gas-phase dissociative ionization e⁻ + Zn(OiPr)2 → Zn(OiPr)⁺ + OiPr + 2 e⁻ by B2GP-PLYP-D3(BJ)//ωB97X-D3(BJ) (remark: not checked against measurements) → thermochemical threshold energy at 0 K 11.76 eV
gas-phase ion-pair dissociation e⁻ + SeI₂ → SeI⁺ + I⁻ + e⁻ by PBE0-D3(BJ)//ωB97X-D3(BJ) (remark: not checked against measurements) → thermochemical threshold energy at 0 K 7.34 eV
dissociation of an isolated CoOI₂ molecule into CoOI and I⁻ upon capture of a free electron by PBE0-D3(BJ)//ωB97X-D3(BJ) (remark: not checked against measurements; a ground state's spin is unsure; an electronic state is unsure) → thermochemical threshold energy at 0 K -2.15 eV
gas-phase dissociative ionization e⁻ + TaF5(py) → TaF4(py)⁺ + F + 2 e⁻, py: pyridine by B2GP-PLYP-D3(BJ)//ωB97X-D3(BJ) (remark: not checked against measurements) → thermochemical threshold energy at 0 K 12.30 eV